[CCSD(T)//ωB97X-D3(BJ)] ion-pair production in the gas phase (e + InH2Cl → InH2⁺ + Cl⁻ + e) (remark: not checked against measurements): thermochemical threshold at 0 K = 7.35 eV